Simulation summary

## gas-phase reaction AlF2Cl → AlF2 + Cl
ωB97M-V//PBE0-D3(BJ) results
remark: not checked against measurements
bond dissociation energy at 298 K (as an enthalpy): 491.7 kJ mol⁻¹
G(products) − G(reactants) at 298 K and 1 bar: 452 kJ mol⁻¹
G(products) − G(reactants) at 500 K and 1 bar: 426 kJ mol⁻¹
G(products) − G(reactants) at 700 K and 1 bar: 399 kJ mol⁻¹

## wurtzite aluminum nitride, Si_Al–B_Al complex, charge +1, atom: N with 1 Si at 1.72 Å and 2 Al at 1.88 to 1.89 Å, 1.7 Å from the defect
HSE06 ΔSCF on r2SCAN geometries results
remark: such values missed their lab check
N 1s binding energy shift with respect to the pristine bulk: 0.07 eV